| formula | space group | system | theory | remark | calculated band gap [eV] |
|---|---|---|---|---|---|
| K2ZrWO6 | Fm-3m, cubic | - | HSE06 hybrid DFT | - | 3.3 |
| Pt2CuZn | I4/mmm, tetragonal | - | HSE06 hybrid DFT | - | 0.0 |
| W3Rh | Pm-3n, cubic | - | HSE06 hybrid DFT | - | 0.0 |
| HfVAl | P4/nmm, tetragonal | in the HfVGa lattice | WC | - | 0.0 |
| K2VBr3F | Immm, orthorhombic | - | DFT (PBEsol) | not the ground state | 0.0 |
| Lu4C2SSe | P-6m2 | - | HSE12 | doubtful | 0.7 |
| MgY2Co2 | Immm, orthorhombic | at 1.5 GPa | HISS | doubtful: it relaxed to a cell whose proportions differ from the given one's by over 8% | 0.0 |
| BaScSiF | P4/nmm, tetragonal | - | MN15 | - | 2.8 |